Computed values

crystal  space group  case  functional  z − z(unrelaxed step edge) [Å]  in-plane offset Δx from the unrelaxed step edge in the step-down direction [Å]  shortest silicon-ruthenium distance [Å]
Ru  P63/mmc  adsorbed atomic Si on the (0001) surface, unreconstructed, with the B step (close-packed, with a triangular microfacet), on the vicinal (01-19) surface with terraces 10.5 Å wide on average, between A and B steps in turn, one Si per 8.1 Å of step, with Si at the step, bonded to 1 Ru of the step's foot, 2 Ru of the terrace and 2 Ru of the step's edge  GGA-PBEsol  -0.30  2.11  2.37